| Formula | Case | Functional | Remark | Energy of adsorption, negative when adsorption is favorable [eV] |
|---|---|---|---|---|
| AlMe3 adsorbed on amorphous SiO2 with 4.1 Si-CH3 per nm² | coverage 0.69 per nm², intact | RPA@PBEsol//r2SCAN+rVV10 | not checked against measurements; one small patch, and a learned potential made the glass; counts from the monomer, though the vapour can be largely dimers; at best metastable, as a reacted form is lower in r2SCAN+rVV10 | -0.63 |